Simulation summary

compound  symmetry  theory  shear modulus [GPa]  Young's modulus [GPa]
ZnSn(BO3)2  R-3  r²SCAN  77  202
CaAs2P  P-1  r2SCAN+rVV10  31  77
K2NiF4-type O4Sr2Zr  -  r2SCAN+rVV10  74  188
SnGeO4  P-421m  r²SCAN  118  301
MnScSi  P-62m, no. 189  r²SCAN  75  178
GeSc2Te4  R-3m, no. 166  r2SCAN+rVV10  21  53
B4Co6HfLa  Pmmm, no. 47  r²SCAN  133  331
BaS2  C2/c, no. 15  r2SCAN+rVV10  14  38